First-principles data

| Formula | Space group | Case | Theory | Remark | Ratio of the ideal strength to the longitudinal modulus |
|---|---|---|---|---|---|
| SiO$_2$ | No. 152 | α-quartz structure, in uniaxial strain normal to (0001), lateral lattice held | r²SCAN | not checked against measurements; another distortion may set in much earlier | 0.584 |